{"compound": "Ca₃Rh₄Ga₂", "space_group": "C2/m, monoclinic", "method": "r2SCAN", "hyperbolic bandwidth [eV]": 0.00, "absorptive part ε2 of the interband dielectric function averaged from 800 to 2500 nm": 28}
{"compound": "TmWO₄Cl", "space_group": "P-1, triclinic", "method": "r2SCAN", "stiffness coefficient c45 [GPa]": 6.8, "stiffness coefficient c46 [GPa]": 2.5, "stiffness coefficient c56 [GPa]": -9.1}